Within ωB97M-V/SMD//B3LYP-D4, the first intermediate in the aqueous cleavage of the Si-N bond of Si(OSiH3)2(OH)-NHSiH3 (a cluster model of silicon oxynitride) by water (3 further explicit waters, in pure water, associative path; at this point: adduct) is found to have a Wiberg bond index of the Si–N bond to the leaving group of 0.73, an IAO charge on the central Si atom of 1.82 e and an IAO atomic charge on the departing N atom of -1.17 e.
A H-on-O substitution in rutile GeO2 was studied in HSE06 + a hydrogenic model with r2SCAN's band mass (remark: the host's gap may be too narrow; this method missed its lab check), where its transition level ε(0/+) measured from the VBM equals 3.78 eV and its transition level ε(0/+) measured down from the CBM equals 0.02 eV.
Within PBEsol on HSE06 geometries, the model's 23 O atoms bonded to one Al and one Si in the amorphous Al2SiO5 in a stack of Al2SiO5 on (0001)-oriented GaN (remark: atoms' shifts narrowly missed their lab check; one small model of the interface) is found to have an average initial-state oxygen 1s core-level binding energy shift with respect to the mean line position within the amorphous Al2SiO5 of -0.60 eV, a minimum O 1s binding-energy shift in the initial-state approximation, referenced to the mean line inside the amorphous Al2SiO5 layer of -1.27 eV and an upper end of the range of initial-state O 1s binding-energy shifts from the average line inside the a-Al2SiO5 of 0.14 eV.
CHCHC* dissociation into CHC* and CH* on Ni(111) was studied in rev-vdW-DF2, where its breaking C–C bond length in the transition state equals 2.00 Å, its ν‡ (magnitude of the imaginary frequency, fixed slab) equals 186 cm-1, its Q_ads^TS (Bader, net) equals -0.92 e and its ΔE_ZPE‡ for the forward reaction equals -0.07 eV.
AuLu2 (Pnma, no. 62) (r2SCAN structure, axes b < a < c) was studied in LAK + Boltzmann transport with a constant mean free path (remark: not checked against measurements), where its [ρ(B) − ρ(0)]/ρ(0) (orbital, B ⊥ J, mean of three axes, Bλ = 100 T nm) equals 3.3 %, its [ρ(B) − ρ(0)]/ρ(0) (orbital, B ⊥ J, mean of three axes, Bλ = 1000 T nm) equals 73 %, its ordinary (orbital) longitudinal magnetoresistance averaged over three axes at a field–mean-free-path product of 100 T nm equals 1.6 % and its ordinary (orbital) longitudinal magnetoresistance averaged over three axes at a field–mean-free-path product of 1000 T nm equals 26 %.
Within HSE06, tetragonal (P42/nmc) ZrO2 with Si on 12.5% of the cation sites, with the dopants clustered on neighbouring sites (stress-free, Zr28Si4O64 cell) (remark: not checked against measurements; the tetragonal cell is distorted, and is tetragonal only on average) is found to have a calculated bandgap energy (counting any defect levels) of 5.42 eV.
Al-for-Ta substitution in amorphous Ta50Si20N30 (mean over sites) was studied in PBEsol on r2SCAN geometries (remark: not checked against measurements; a learned potential made the glass; sites were chosen for an easy hop of the host's atom), where its binding energy to a neighboring Ta vacancy (positive = attractive) equals 0.06 eV.
Within HSE06 on r2SCAN geometries, an In atom (bonded to 6 O at 2.08 to 2.41 Å) in amorphous mixed oxide of indium, gallium and zinc in the atomic proportions 2:1:1 (defect-free, quenched sample 2) (remark: such values missed their lab check, which had only other elements; a learned potential made the glass) is found to have a ¹¹⁵In NQCC (C_Q) of -260 MHz.
Si substituting for Sc at the Σ5 (310)[001] symmetric tilt grain boundary in L12 Al3Sc (0.95 solute atoms per nm²) was studied in GGA-PBEsol (remark: not checked against measurements), where its minimum E_seg with respect to an equivalent bulk Al3Sc site (negative if bound) equals -1.33 eV.
wurtzite Al0.67Sc0.33N with 16.7% Ga on the cation sublattice ((0001) film at -3% biaxial strain, one quasi-random Al24Sc16Ga8N48 cell) was studied in LDA (remark: the same calculation in r2SCAN+rVV10 missed its lab check), where its kt^2 equals 6.5 %.
Within HSE06 on r2SCAN+rVV10 geometries, the tetragonal polymorph of Hf0.5Zr0.5O2 (P42/nmc) with titanium replacing 6.25% of the host cations (clamped to the polar phase's (111) plane at 0% biaxial strain, in its own lowest orientation, one quasi-random Hf15Zr15Ti2O64 cell) (remark: the same calculation in r2SCAN+rVV10 missed its lab check) is found to have a ΔE vs. polar Pca21 film of 32.0 meV per formula unit.
Mo(111) with adsorbed AlBr was studied in rev-vdW-DF2 (remark: some starts fell apart, so it may be short-lived), where its adsorption-induced change in zero-point energy equals 0.04 eV, its q_ads (Bader) equals 0.05 e, its Δφ on adsorption at 1.2 nm² per adsorbate equals 0.20 eV and its highest harmonic vibrational frequency of the adsorbate equals 293 cm-1.
wurtzite-structure GaN containing 25 at.% magnesium and 25 at.% titanium relative to total cations (stress-free, one quasi-random Ga24Mg12Ti12N48 cell, single domain) was studied in GGA-PBEsol (remark: the same calculation in r2SCAN+rVV10 missed its lab check), where its piezoelectric modulus d33 equals 9.5 pm/V, its piezoelectric modulus d31 equals -3.8 pm/V, its piezoelectric modulus d15 equals -3.1 pm/V and its effective piezoelectric coefficient d33,f of a clamped film along c equals 5.86 pm/V.
Within LAK on r2SCAN geometries, an H atom (neighbours Ga at 1.57 Å (which has 3 O), Ga at 2.08 Å (4 O); nearest O at 2.53 and 2.67 Å) at an O vacancy holding one H (charge 0; as H on metal; the missing O was bonded to 3 Ga; nearest metals Ga at 1.7 Å, Ga at 2.2 Å, Ga at 2.4 Å, Ga at 3.1 Å and Zn at 3.5 Å) in amorphous oxide of Ga and Zn in the atomic ratio 5:1 (remark: not checked against measurements; a learned potential made the glass; this form is never the stable one in HSE06) is found to have a one-third of the trace of the ¹H hyperfine tensor of 126 MHz, a weakest principal hyperfine coupling to the hydrogen-1 nucleus of 121 MHz, a principal value of A(¹H) with the second-largest magnitude of 123 MHz and a ¹H HFCC (largest-magnitude principal component) of 135 MHz.
The etch step (*Si)2(*SiH)SiF + HF(g) + H2O(g) → (*Si)(*SiH)SiF2 + *SiH + H2O(g) (HF breaking the Si-Si back bond, with H2O as the proton's relay; biaxially strained by +2%) on Si(100)-(2×1), with one H on each dimer atom (1.23 nm² cell) was studied in r2SCAN+rVV10, where its Δμ⊥ per cell (outward positive, post-step minus pre-step surface, any gas product gone) equals -0.09 e Å.
adsorbed NH3 on Al-terminated θ-CuAl2(001) was studied in RPBE//rev-vdW-DF2 (remark: the same calculation in rev-vdW-DF2 missed its lab check), where its adsorption energy E_ads (negative = bound) equals -0.58 eV.